Simulation summary

gas-phase reaction HfCp2Cl2 + Si(OH)2(OSiH3)2 → Hf(OSi(OH)(OSiH3)2)Cp2Cl + HCl, second reactant: a molecular model of a geminal silanol; surface modeled: silica; ωB97X-D3(BJ); Δ_rS(298 K, 1 bar) -60.4 J/(mol K); ΣZPE(products) − ΣZPE(reactants) -8.9 kJ/mol